| Formula | Symmetry | Theory | Atomic volume [Å3/atom] |
|---|---|---|---|
| RhPt5Pd4 | P4/mmm | DFT (r2SCAN) | 15.0 |
| Ba$_4$Mg$_5$Y | P4/mmm | PET-OMat-S (machine-learned potential) | 38.1 |
| ordered Ta$_{0.5}$Nb$_{0.5}$Pd$_5$Ag$_2$ | Cmmm | MACE-MPA-0 (machine-learned potential) | 16.2 |
| Hf$_4$AuZnC$_2$ | P$\bar{6}$m2 | PET-OMAD-S (machine-learned potential) | 15.9 |